r2SCAN+rVV10 predicts that gold atom replacing sulfur in a free-standing 1T-HfS2 monolayer (remark: a shallow level, mostly set by the cell's size; depends on the cell's size; such values missed their lab check) has a (1+/0) thermodynamic transition level above the valence band edge of 1.41 eV, a (1+/0) thermodynamic transition level below the conduction band edge of 0.21 eV and a (+1/0) transition level referenced to vacuum of -5.30 eV. r2SCAN meta-GGA gives N on O's site in α-Al2O3 (R-3c) (in its lowest form at each charge) (remark: the spin is unsure; not checked against measurements) a (1+/0) thermodynamic transition level above the valence band edge of 0.32 eV, a pressure coefficient of the (+1/0) transition level relative to the valence band maximum of -10 meV/GPa and a d[E_C − ε(+1/0)]/dP of 59 meV/GPa. DD-RSH-CAM predicts that an antimony-for-carbon substitution (Sb_C) in B4C (boron carbide) (Cm) (Wyckoff 2a site, 6-fold coordinated by B, mean neighbour distance 1.74 Å) (remark: this method missed its lab check) has a (1+/1−) thermodynamic transition level above the valence band edge of 2.98 eV and a (1+/1−) thermodynamic transition level below the conduction band edge of 1.03 eV. dielectric-dependent range-separated hybrid r2SCAN gives 2H-WTe2 (monolayer, free-standing), defect: V_Te (remark: such values missed their lab check) a (2+/0) thermodynamic transition level above the valence band edge of -0.24 eV, a (2+/0) thermodynamic transition level below the conduction band edge of 2.14 eV, a (+2/0) transition level referenced to vacuum of -5.44 eV, a (0/1−) thermodynamic transition level above the valence band edge of 1.52 eV, a (0/1−) thermodynamic transition level below the conduction band edge of 0.38 eV and a (0/-1) transition level referenced to vacuum of -3.68 eV. HSE06 hybrid DFT predicts that the vacancy-silicon pair (Vac_N–Si_Ga) in GaN (gallium(III) nitride) (M_tot = 1 μ_B at q = +3, M_tot = 0 μ_B at q = +2, metastable state at q = +2) (remark: one charge is never the lowest (negative U); the pair isn't bound at some charges) has a (3+/2+) thermodynamic transition level above the valence band edge of 0.43 eV and a (3+/2+) thermodynamic transition level below the conduction band edge of 2.79 eV. r2SCAN+rVV10+SOC gives Sb adatom on free-standing monolayer 2H-MoTe2 (remark: such values missed their lab check) a (1+/0) thermodynamic transition level above the valence band edge of 0.03 eV, a (1+/0) thermodynamic transition level below the conduction band edge of 1.01 eV, a (+1/0) transition level referenced to vacuum of -4.91 eV, a (0/1−) thermodynamic transition level above the valence band edge of 1.11 eV, a (0/1−) thermodynamic transition level below the conduction band edge of -0.07 eV and a (0/-1) transition level referenced to vacuum of -3.84 eV. DD-r2SCAN predicts that an arsenic-for-hafnium substitution (As_Hf) in baddeleyite-type hafnia (total spin moment of 1 μB in the 0 charge state and 0 μB in the -1 charge state) (remark: one charge is never the lowest (negative U)) has a (0/1−) thermodynamic transition level above the valence band edge of 2.30 eV and a (0/1−) thermodynamic transition level below the conduction band edge of 4.28 eV. G0W0 from r2SCAN + r2SCAN relaxation energies predicts that a silicon-for-fluorine substitution (Si_F) in rhombohedral yttrium oxyfluoride (R-3m) (remark: an unsure finite-size correction; the carriers may be the host's own; a charge may not be stable; the host's gap may be too narrow; the carriers probably lie mostly on the host's atoms; not converged with the cell's size; not checked against measurements) has a (3−/4−) thermodynamic transition level above the valence band edge of 7.02 eV. HSE06 hybrid DFT gives the hydrogen-vacancy pair (H_i–Vac_O) in zircon (ZrSiO4) (ground-state configuration in each charge state) (remark: not checked against measurements) a (1−/2−) thermodynamic transition level above the valence band edge of 5.59 eV, a pressure coefficient of the (-1/-2) transition level relative to the valence band maximum of 25 meV/GPa and a d[E_C − ε(-1/-2)]/dP of 2 meV/GPa. r2SCAN meta-GGA gives N on O's site in amorphous Ga-Zn oxide (Ga:Zn = 1:1) (at an O site originally bonded to Ga at 1.89 Å, Zn at 1.94 Å, Zn at 1.97 Å, Zn at 2.05 Å) (remark: a learned potential made the glass; not checked against measurements, and a related check on crystals missed; one site in one model) a (1+/1−) thermodynamic transition level above the valence band edge of 0.42 eV. G0W0 from r2SCAN + r2SCAN relaxation energies gives a silver interstitial defect (Ag_i) in cubic yttria (remark: a lower state may be missing; the guest may have taken a host atom's site; less sure for a partly filled d or f shell; the carriers may be the host's own; the host's gap may be too narrow; not converged with the cell's size; not checked against measurements) a (1+/1−) thermodynamic transition level above the valence band edge of 4.62 eV. r2SCAN+rVV10 with HSE06 band edges predicts that a platinum-for-tungsten substitution (Pt_W) in 2H-tungsten diselenide (P6_3/mmc) (remark: spin-orbit coupling matters here, and is left out; less sure for a partly filled d or f shell) has a (0/1−) thermodynamic transition level above the valence band edge of 0.79 eV and a (0/1−) thermodynamic transition level below the conduction band edge of 0.72 eV. HSE06 + a hydrogenic model with r2SCAN's band mass gives a boron interstitial defect (B_i) in corundum-type gallium(III) oxide (remark: a lower state may be missing; the host's gap may be too narrow; this method missed its lab check) a (1+/0) thermodynamic transition level above the valence band edge of 4.62 eV and a (1+/0) thermodynamic transition level below the conduction band edge of 0.02 eV. HSE06 hybrid DFT predicts that the vacancy-zirconium pair (Vac_N–Zr_Al) in AlN (aluminum nitride) (ground-state configuration in each charge state) (remark: not checked against measurements) has a (0/1−) thermodynamic transition level above the valence band edge of 4.21 eV, a pressure coefficient of the (0/-1) transition level relative to the valence band maximum of 7 meV/GPa and a d[E_C − ε(0/-1)]/dP of 36 meV/GPa. DD-r2SCAN predicts that Sn on In's site next to a vacancy of Ga in InGaZnO4 (P2/m) (with its cations ordered, in its lowest form at each charge) (remark: its two charges lie on unlike sites or axes; not checked against measurements) has a (1−/2−) thermodynamic transition level above the valence band edge of 2.00 eV, a pressure coefficient of the (-1/-2) transition level relative to the valence band maximum of -3 meV/GPa and a d[E_C − ε(-1/-2)]/dP of 26 meV/GPa. r2SCAN meta-GGA gives B on Si's site next to a vacancy of Si in diamond cubic Si (Fd-3m) (in its lowest form at each charge) a (1+/0) thermodynamic transition level above the valence band edge of 0.10 eV, a pressure coefficient of the (+1/0) transition level relative to the valence band maximum of -29 meV/GPa and a d[E_C − ε(+1/0)]/dP of 11 meV/GPa. DD-RSH-CAM predicts that Bi on Ti's site in anatase TiO2 (I41/amd) (remark: spin-orbit coupling matters here, and is left out; this method missed its lab check) has a (1+/1−) thermodynamic transition level above the valence band edge of 3.22 eV and a (1+/1−) thermodynamic transition level below the conduction band edge of 1.44 eV. r2SCAN with HSE06 band edges predicts that a boron-for-aluminum substitution (B_Al) in rhombohedral aluminium fluoride (remark: the host's gap may be too narrow) has a (0/1−) thermodynamic transition level above the valence band edge of 9.32 eV and a (0/1−) thermodynamic transition level below the conduction band edge of 1.20 eV. HSE06 hybrid DFT predicts that K on Zr's site in monoclinic ZrO2 (P21/c) (remark: the carriers may be the host's own; a charge may not be stable; the host's gap may be too narrow) has a (1+/0) thermodynamic transition level above the valence band edge of 0.65 eV and a (1+/0) thermodynamic transition level below the conduction band edge of 4.62 eV. r2SCAN with HSE06 band edges predicts that Ir on Al's site in CuAu-ordered GaAlAs2 (P-4m2) (an ordered alloy) (remark: spin-orbit coupling matters here, and is left out; less sure for a partly filled d or f shell; a charge may not be stable) has a (1−/2−) thermodynamic transition level above the valence band edge of 1.84 eV and a (1−/2−) thermodynamic transition level below the conduction band edge of 0.00 eV. HSE06 hybrid DFT gives a scandium-for-silicon substitution (Sc_Si) in α-quartz silicon dioxide (P3_221) (remark: less sure for a partly filled d or f shell; the host's gap may be too narrow; not checked against measurements) a (0/1−) thermodynamic transition level above the valence band edge of 1.48 eV and a (0/1−) thermodynamic transition level below the conduction band edge of 6.35 eV. HSE06 hybrid DFT predicts that a sulfur-for-silicon substitution (S_Si) in 4H-silicon carbide (at the k site of Si, total magnetic moment 1 μ_B for q = -1 and 0 μ_B for q = -2) has a (1−/2−) thermodynamic transition level above the valence band edge of 3.04 eV and a (1−/2−) thermodynamic transition level below the conduction band edge of 0.10 eV. DD-RSH-CAM predicts that a fluorine-for-tellurium substitution (F_Te) in tellurobismuthite (bismuth(III) telluride) (Wyckoff 3a site, 6-fold coordinated by Bi, mean neighbour distance 3.27 Å) (remark: spin-orbit coupling matters here, and is left out; a charge may not be stable; this method missed its lab check) has a (1+/1−) thermodynamic transition level above the valence band edge of 0.60 eV and a (1+/1−) thermodynamic transition level below the conduction band edge of 0.09 eV. dielectric-dependent range-separated hybrid r2SCAN gives an adatom of H on free-standing monolayer WS2 (2H) under 2% biaxial compression (remark: the same atoms are lower as another defect; such values missed their lab check) a (1+/0) thermodynamic transition level above the valence band edge of 1.44 eV, a (1+/0) thermodynamic transition level below the conduction band edge of 1.68 eV and a (+1/0) transition level referenced to vacuum of -4.92 eV. G0W0 from r2SCAN + r2SCAN+rVV10 relaxation energies gives a germanium-for-arsenic substitution (Ge_As) in ordered In0.75Al0.25As (P-43m) (alloy with ordered site occupancies) (remark: not converged with the cell's size; spin-orbit coupling matters here, and is left out; not checked against measurements) a (0/1−) thermodynamic transition level above the valence band edge of 0.16 eV. HSE06 hybrid DFT predicts that nitrogen substituting for oxygen in amorphous indium gallium oxide with In:Ga = 2:1 (at the oxygen site bound to gallium at 1.85 and 1.87 Å and to indium at 2.30 Å before defect formation) (remark: a learned potential made the glass; not checked against measurements, and a related check on crystals missed; one site in one model; may include the glass's own relaxation) has a (1+/1−) thermodynamic transition level above the valence band edge of 1.91 eV. r2SCAN+rVV10 gives isolated Bi adatom on an unsupported GaSe monolayer (remark: such values missed their lab check) a (2+/1+) thermodynamic transition level above the valence band edge of -0.80 eV, a (2+/1+) thermodynamic transition level below the conduction band edge of 3.39 eV, a (+2/+1) transition level referenced to vacuum of -6.89 eV, a (1+/0) thermodynamic transition level above the valence band edge of 0.86 eV, a (1+/0) thermodynamic transition level below the conduction band edge of 1.73 eV and a (+1/0) transition level referenced to vacuum of -5.22 eV. HSE06 hybrid DFT predicts that Ge-doped puckered GeSe monolayer, Ge on the Se sublattice, free-standing (remark: the same atoms are lower as another defect; such values missed their lab check) has a (1+/0) thermodynamic transition level above the valence band edge of -0.01 eV, a (1+/0) thermodynamic transition level below the conduction band edge of 1.92 eV, a (+1/0) transition level referenced to vacuum of -5.13 eV, a (0/1−) thermodynamic transition level above the valence band edge of 1.24 eV, a (0/1−) thermodynamic transition level below the conduction band edge of 0.67 eV and a (0/-1) transition level referenced to vacuum of -3.88 eV. HSE06 hybrid DFT predicts that a beryllium-for-tantalum substitution (Be_Ta) in B-tantala (remark: the host's gap is unsure) has a (3+/2+) thermodynamic transition level above the valence band edge of 1.04 eV and a (3+/2+) thermodynamic transition level below the conduction band edge of 3.72 eV. DD-PBE0 on r2SCAN geometries gives an extra Co atom in borosilicate glass with four B to 15 Si (lowest-energy site per supercell, averaged over supercells) (remark: not checked against measurements; the glass is a bond-switching model) a (2+/1+) thermodynamic transition level above the valence band edge of 5.06 eV. DD-RSH-CAM gives a magnesium-for-molybdenum substitution (Mg_Mo) in 2H-molybdenum diselenide (P6_3/mmc) a (0/1−) thermodynamic transition level above the valence band edge of 0.26 eV, a (0/1−) thermodynamic transition level below the conduction band edge of 1.12 eV, a (1−/2−) thermodynamic transition level above the valence band edge of 1.00 eV and a (1−/2−) thermodynamic transition level below the conduction band edge of 0.38 eV. r2SCAN+rVV10 on r2SCAN geometries predicts that an extra Zn atom in amorphous SiO2 (mean over cells' lowest sites) (remark: not checked against measurements; a learned potential made the glass) has a (2+/1+) thermodynamic transition level above the valence band edge of 2.43 eV and a (1+/0) thermodynamic transition level above the valence band edge of 2.46 eV.